DFT results

r2SCAN+D4 predicts that LiLa₂BiI₆ (No. 8) has an E_form of -1.5 eV per atom. DFT-r2SCAN gives LuHfF₇ (No. 44) an E_form of -4.2 eV per atom. DFT-r2SCAN predicts that Mg4Zr5Ni6 (Amm2) has an E_form of -0.3 eV per atom. DFT-r2SCAN predicts that BaSb₂ (No. 11) has an E_form of -0.9 eV per atom.